DFT results

Calculations on the (100) surface of Rh3Pt [I4/mmm] (5.7 Å film) with BEEF-vdW yield a calculated band gap Eg of 0.00 eV.
Calculations on the (100) surface of Ca2Ni2Ga3 [C2/m] (13.4 Å film) with GGA-PBEsol yield a calculated band gap Eg of 0.00 eV.